First-principles data

KSb(PO₄)₂ (space group R-3, no. 148)
functional: DFT-r2SCAN
total magnetic moment per atom: 0.00 μ_B/atom

Hg3In2Ga4S12 (space group I-4)
functional: r²SCAN+rVV10
total magnetic moment per atom: 0.00 μ_B/atom

Mg₃GaP₃ (space group P2₁/c, no. 14)
functional: DFT-r2SCAN
total magnetic moment per atom: 0.00 μ_B/atom

CsBS₂ (space group P-6m2, no. 187)
functional: DFT-r2SCAN
total magnetic moment per atom: 0.00 μ_B/atom

ThAlSi2 (space group P-3m1)
functional: DFT-r2SCAN
total magnetic moment per atom: 0.00 μ_B/atom

Li₂Ca₂O₃ (space group R-3m, no. 166)
functional: DFT-r2SCAN
total magnetic moment per atom: 0.00 μ_B/atom

CaY₂Cu₃Si₃ (space group Amm2, no. 38)
functional: DFT-r2SCAN
total magnetic moment per atom: 0.00 μ_B/atom

calcium azide (space group Fddd, no. 70)
functional: DFT-HSE06
total magnetic moment per atom: 0.00 μ_B/atom